r2SCAN+rVV10 predicts that BrCaPS2 (C2/m) (remark: doubtful: it includes the strain energy of another functional's geometry) has a formation enthalpy of -1.20 eV per atom. HSE06 predicts that Ag2In2SSe3 (C2) has a formation enthalpy of -0.55 eV per atom. MACE-MPA-0 (machine-learned potential) predicts that HfMo5Ge2 (P-4m2) has a formation enthalpy of -0.22 eV per atom. rev-vdW-DF2 gives Hg2GeSiBi4 (I-4) a formation enthalpy of 0.27 eV per atom. PBEsol gives GaIrV (P-62m) a formation enthalpy of -0.49 eV per atom. SCAN gives Ge2O7ScY (C2) (remark: doubtful: it includes the strain energy of another functional's geometry) a formation enthalpy of -2.87 eV per atom. rev-vdW-DF2 predicts that Ag2WSe4 (I-42m) has a formation enthalpy of -0.16 eV per atom. r2SCAN gives C4N4PbS4Sr (C2) a formation enthalpy of -0.30 eV per atom. BLYP gives VIr3 (Pmmn) (remark: doubtful: it includes the strain energy of another functional's geometry) a formation enthalpy of -0.40 eV per atom. OFR2 gives kesterite Ag2CdS4Sn (remark: doubtful: it includes the strain energy of another functional's geometry) a formation enthalpy of -0.42 eV per atom. Measurements on Ag2CdS4Sn (phase not stated) find a formation enthalpy of -383.3 kJ/mol, or -0.4966 eV/atom (298 K). r2SCAN-L predicts that CaNiRuSi2 (I-4m2) has a formation enthalpy of -0.68 eV per atom. r2SCAN-L gives GeNi2Y (R-3m) a formation enthalpy of -0.55 eV per atom. vdW-DF2 gives Sc2Si3 (Fdd2) (remark: doubtful: it includes the strain energy of another functional's geometry) a formation enthalpy of -0.32 eV per atom. BEEF-vdW predicts that Na3La3S3Te2Se (Cm) has a formation enthalpy of -1.74 eV per atom. HSE06 gives Mg4SSeTe2 (R3m) a formation enthalpy of -1.22 eV per atom. r2SCAN predicts that CsZn2 (Imma) has a formation enthalpy of 0.12 eV per atom. PBEsol gives Cd4O3Se (Cm) a formation enthalpy of -0.84 eV per atom. optB88-vdW gives CuOSY (R-3m) (remark: doubtful: it includes the strain energy of another functional's geometry) a formation enthalpy of -2.28 eV per atom. MACE-MPA-0 (machine-learned potential) gives Sr2TiZrO6 (C2/m) a formation enthalpy of -3.33 eV per atom. PET-OMat-S+D3(BJ) (machine-learned potential) predicts that Cs3HTe (Pm-3m) has a formation enthalpy of -0.73 eV per atom. MS2 gives TaTiWMo (F-43m) a formation enthalpy of -0.05 eV per atom. PBEsol gives MoRh2Zn (P4/mmm) a formation enthalpy of -0.33 eV per atom. MACE-MPA-0 (machine-learned potential) predicts that AgCaCu (P4/nmm) has a formation enthalpy of -0.13 eV per atom. LAK gives AuS2Y (R-3m) a formation enthalpy of -1.64 eV per atom. rSCAN gives Ba2RhTaO6 (Fm-3m) (remark: doubtful: it includes the strain energy of another functional's geometry) a formation enthalpy of -2.69 eV per atom. r2SCAN predicts that Ge2Si2TaZr (C2/m) has a formation enthalpy of -0.23 eV per atom. vdW-DF2 predicts that AgAu4Ba2MgZn4 (C2/m) (remark: doubtful: it includes the strain energy of another functional's geometry) has a formation enthalpy of -0.51 eV per atom. PBEsol gives Bi2In5O14Y (C2/m) a formation enthalpy of -1.57 eV per atom. optB88-vdW gives Br5Ca4P (C2/m) (remark: doubtful: it includes the strain energy of another functional's geometry) a formation enthalpy of -2.20 eV per atom. PET-OMAD-S (machine-learned potential) predicts that Ag2CdS2Se2Si (Fmm2) has a formation enthalpy of -0.38 eV per atom. MACE-MPA-0+D3(BJ) (machine-learned potential) gives AgCaClSe (R-3m) a formation enthalpy of -1.52 eV per atom. r2SCAN-L predicts that C2NbSi (R3m) (remark: doubtful: it includes the strain energy of another functional's geometry) has a formation enthalpy of 0.05 eV per atom.